Simulation summary

We ran MS2 on β-quartz germanium(IV) oxide (at p = 4 GPa) (remark: doubtful) and found that its hole effective mass (harmonic mean over directions) is 3.720 m₀.
When Ga3PAs2 in Imm2 is calculated with DFT-PBEsol, the hole effective mass (harmonic mean over directions) is 0.118 m₀, the isotropic shear modulus μ (Hill approximation) is 46.44 GPa, the Hill Young's modulus EH is 115.3 GPa, the ν (Hill average) is 0.241 and the Vickers hardness predicted by an empirical model is 7.013 GPa.
We ran DFT-PBEsol on ferroelectric orthorhombic hafnium(IV) oxide and found that its hole effective mass (harmonic mean over directions) is 1.868 m₀.
We ran DFT-PBEsol on InGa2N3 in Cm (-1% uniaxial strain along [010]) (remark: doubtful) and found that its hole effective mass (harmonic mean over directions) is 0.229 m₀.